First-principles data

* inward migration of O at the ZrSi2(021) surface with Si termination, axes c < a < b, the most weakly bound atom of an adsorbed layer of 9.8 O atoms/nm² (6 per cell), with the others left on the surface, from its most stable site up to 2.58 Å deep to that 2.58 to 5.16 Å deep: r2SCAN+rVV10 on rescaled rev-vdW-DF2 geometries (remark: not checked against measurements; metastable, as a structure with a displaced host atom lies lower) overall barrier (without zero-point energy) 2.65 eV
* Si in Fd-3m, perfect 60° dislocation with an interstitial V at its core,, Burgers vector 1/2⟨110⟩, line along ⟨110⟩, glide plane (111), core structure: glide set, with a 5/7 ring and its core atoms paired along the line, one defect per 15.4 Å of line: r2SCAN meta-GGA (remark: this method missed its lab check) binding energy to the dislocation (positive if they attract, Fermi level 0.21 eV above the valence band) 0.47 eV, binding energy to the dislocation (positive if they attract, Fermi level 0.34 eV above the valence band) 0.47 eV